{"formula": "Ni2CoHfSi4", "sg": "Pm, #6", "xc": "DFT (PBEsol)", "shortest center-to-vertex distance in the Co coordination polyhedron [angstrom]": 2.193, "first-shell Co bond distance (max.) [angstrom]": 2.467}